amorphous InGaZnO4 of low density (5.53 g/cm³), O atom (bonded to 3 In and 1 Zn; 2.66 Å from the defect) at an O vacancy holding one H (charge -1; as H on metal; the missing O was bonded to 3 In and 1 Zn; nearest metals In at 1.7 Å, Zn at 2.0 Å, In at 2.5 Å, In at 2.7 Å and In at 2.8 Å) by r2SCAN (remark: not checked against measurements; a learned potential made the glass; it may ionize in a larger cell; metals trap two of the electrons, and in HSE06 such forms are almost never as stable as charge +1; without the cell's charged background, about 0.2 eV higher per unit of positive charge; with the core hole its sign may differ) → O 1s binding energy shift without final-state effects, relative to the O average in the defect-free film -0.05 eV, initial-state ΔBE(O 1s) vs. the same atom without the defect -0.29 eV
amorphous oxide of In and Ga in the atomic ratio 2:1, O atom (bonded to 2 In and 1 Ga; 1.62 Å from the defect) at interstitial H (charge -1; as a hydroxyl; nearest metals In at 2.4 Å, In at 2.6 Å, In at 2.7 Å, In at 2.8 Å and Ga at 3.1 Å) by r2SCAN (remark: not checked against measurements; a learned potential made the glass; metals trap two of the electrons, and in HSE06 such forms are almost never as stable as charge +1; without the cell's charged background, about 0.2 eV higher per unit of positive charge; with the core hole its sign may differ) → O 1s binding energy shift without final-state effects, relative to the O average in the defect-free film -0.14 eV, initial-state ΔBE(O 1s) vs. the same atom without the defect 0.44 eV
amorphous oxide of In and Zn in the atomic ratio 1:2, O atom (bonded to 1 In and 3 Zn; 3.69 Å from the defect) at interstitial H (charge +1; as a hydroxyl; nearest metals Zn at 2.4 Å, Zn at 2.6 Å, Zn at 2.6 Å, Zn at 2.6 Å and Zn at 2.7 Å) by r2SCAN (remark: not checked against measurements; a learned potential made the glass; the structure isn't a minimum in HSE06; without the cell's charged background, about 0.2 eV higher per unit of positive charge; with the core hole its sign may differ) → O 1s binding energy shift without final-state effects, relative to the O average in the defect-free film 0.17 eV, initial-state ΔBE(O 1s) vs. the same atom without the defect 0.04 eV
amorphous mixed oxide of indium, gallium and zinc in the atomic proportions 3:1:2, O atom (bonded to 3 In and 1 Zn; to 3 In without the defect; 2.92 Å from the defect) at interstitial H (charge -1; as a hydroxyl; nearest metals Ga at 2.4 Å, In at 2.6 Å, Zn at 2.7 Å, In at 2.7 Å and In at 2.9 Å) by r2SCAN (remark: not checked against measurements; a learned potential made the glass; metals trap two of the electrons, and in HSE06 such forms are almost never as stable as charge +1; includes a lasting rearrangement of the glass; without the cell's charged background, about 0.2 eV higher per unit of positive charge; with the core hole its sign may differ) → O 1s binding energy shift without final-state effects, relative to the O average in the defect-free film -0.02 eV, initial-state ΔBE(O 1s) vs. the same atom without the defect 0.29 eV
amorphous mixed oxide of indium, gallium and zinc in the atomic proportions 4:2:3, O atom (bonded to 2 In, 1 Ga and 1 Zn; to 2 In and 1 Zn without the defect; 2.56 Å from the defect) at an O vacancy holding one H (charge -1; as H on metal; the missing O was bonded to 2 In and 1 Ga; nearest metals Ga at 1.7 Å, In at 2.1 Å, Zn at 2.7 Å, In at 3.4 Å and Zn at 3.5 Å) by r2SCAN (remark: not checked against measurements; a learned potential made the glass; it may ionize in a larger cell; metals trap two of the electrons, and in HSE06 such forms are almost never as stable as charge +1; includes a lasting rearrangement of the glass; without the cell's charged background, about 0.2 eV higher per unit of positive charge; with the core hole its sign may differ) → O 1s binding energy shift without final-state effects, relative to the O average in the defect-free film 0.05 eV, initial-state ΔBE(O 1s) vs. the same atom without the defect 0.19 eV
amorphous mixed oxide of indium, gallium and zinc in the atomic proportions 1:3:2, O atom (bonded to 2 In, 1 Ga and 1 Zn; 3.81 Å from the defect) at interstitial H (charge +1; as a hydroxyl; nearest metals Ga at 2.4 Å, In at 2.7 Å, In at 2.7 Å, Ga at 3.0 Å and Zn at 3.3 Å) by r2SCAN (remark: not checked against measurements; a learned potential made the glass; without the cell's charged background, about 0.2 eV higher per unit of positive charge; with the core hole its sign may differ) → O 1s binding energy shift without final-state effects, relative to the O average in the defect-free film 0.49 eV, initial-state ΔBE(O 1s) vs. the same atom without the defect 0.39 eV
amorphous oxide of In and Ga in the atomic ratio 1:1, O atom (bonded to 3 Ga; 3.42 Å from the defect) at an O vacancy holding two H (charge +2; as one H on metal and a hydroxyl; the missing O was bonded to 1 In and 2 Ga; nearest metals Ga at 1.6 Å, In at 2.1 Å, Ga at 2.7 Å, Ga at 3.0 Å and In at 3.2 Å) by r2SCAN (remark: not checked against measurements; a learned potential made the glass; without the cell's charged background, about 0.2 eV higher per unit of positive charge; with the core hole its sign may differ) → O 1s binding energy shift without final-state effects, relative to the O average in the defect-free film 0.06 eV, initial-state ΔBE(O 1s) vs. the same atom without the defect 0.04 eV
amorphous In₂O₃ (a-In₂O₃), O atom (bonded to 3 In; 3.75 Å from the defect) at interstitial H (charge +1; as a hydroxyl; nearest metals In at 2.9 Å, In at 2.9 Å, In at 2.9 Å, In at 3.1 Å and In at 3.1 Å) by r2SCAN (remark: not checked against measurements; a learned potential made the glass; without the cell's charged background, about 0.2 eV higher per unit of positive charge; with the core hole its sign may differ) → O 1s binding energy shift without final-state effects, relative to the O average in the defect-free film -0.20 eV, initial-state ΔBE(O 1s) vs. the same atom without the defect -0.01 eV
amorphous oxide of Ga and Zn in the atomic ratio 5:1, O atom (bonded to 3 Ga; 2.40 Å from the defect) at an O vacancy (charge +2; the missing O was bonded to 3 Ga and 1 Zn; nearest metals Ga at 1.9 Å, Zn at 2.4 Å, Ga at 2.4 Å, Ga at 2.5 Å and Ga at 3.2 Å) by r2SCAN (remark: not checked against measurements; a learned potential made the glass; without the cell's charged background, about 0.2 eV higher per unit of positive charge; with the core hole its sign may differ) → O 1s binding energy shift without final-state effects, relative to the O average in the defect-free film 1.37 eV, initial-state ΔBE(O 1s) vs. the same atom without the defect 0.65 eV
amorphous oxide of Ga and Zn in the atomic ratio 2:1, O atom (bonded to 3 Ga; 2.66 Å from the defect) at an O vacancy holding two H (charge +2; as one H on metal and a hydroxyl; the missing O was bonded to 3 Ga; nearest metals Ga at 1.6 Å, Ga at 2.0 Å, Ga at 2.3 Å, Zn at 3.1 Å and Ga at 3.2 Å) by r2SCAN (remark: not checked against measurements; a learned potential made the glass; without the cell's charged background, about 0.2 eV higher per unit of positive charge; with the core hole its sign may differ) → O 1s binding energy shift without final-state effects, relative to the O average in the defect-free film 0.40 eV, initial-state ΔBE(O 1s) vs. the same atom without the defect 0.13 eV
amorphous mixed oxide of indium, gallium and zinc in the atomic proportions 2:1:1, O atom (bonded to 2 In, 1 Ga and 1 Zn; 3.81 Å from the defect) at interstitial H (charge -1; as H on metal; nearest metals In at 1.8 Å, Ga at 2.6 Å, Zn at 2.7 Å, Zn at 2.7 Å and In at 2.7 Å) by r2SCAN (remark: not checked against measurements; a learned potential made the glass; usually not the lowest form at this charge; includes a lasting rearrangement of the glass; without the cell's charged background, about 0.2 eV higher per unit of positive charge; with the core hole its sign may differ) → O 1s binding energy shift without final-state effects, relative to the O average in the defect-free film 0.06 eV, initial-state ΔBE(O 1s) vs. the same atom without the defect -0.11 eV
amorphous mixed oxide of indium, gallium and zinc in the atomic proportions 1:3:6, O atom (neighbours Ga at 1.85 Å (which has 4 O), Ga at 1.85 Å (4 O), Zn at 2.02 Å (3 O); 3.46 Å from the defect) at an O vacancy (charge 0; the missing O was bonded to 1 Ga and 2 Zn; nearest metals Ga at 1.5 Å, Zn at 1.6 Å, Zn at 2.6 Å, Ga at 2.9 Å and Zn at 3.7 Å) by r2SCAN (remark: not checked against measurements; a learned potential made the glass; includes a lasting rearrangement of the glass; with the core hole its sign may differ) → O 1s binding energy shift without final-state effects, relative to the O average in the defect-free film -0.30 eV, initial-state ΔBE(O 1s) vs. the same atom without the defect -0.90 eV